## Sn2OF2 (C2/m)
r2SCAN+rVV10 results
magnetic moment per atom: 0.00 μ_B/atom

## LiInPb2 (P2/m)
r²SCAN results
ΔH_f: -0.13 eV/atom

## Os-Ir-Cu compound Os3Ir2Cu3 (P-6m2)
r²SCAN results
volume: 13.4 Å³/atom

## FeCl2F (C2)
r2SCAN+U results
ΔH_f: -1.45 eV/atom

## Fe-Ni-Pd-Pt compound Fe2Ni2PdPt3 (Pmmm)
r²SCAN results
ΔH_f: -0.26 eV/atom

## Ti4CN3 (Pm-3m)
r²SCAN results
volume: 9.6 Å³/atom

## Mg3B2N4 (P2/c)
HSE results
calculated smallest direct gap: 4.15 eV

## BeB7 (Cm), compare: mixture
BEEF-vdW against the same mixture results
ΔE vs. competing-phase mixture (BEEF-vdW): -47 meV atom⁻¹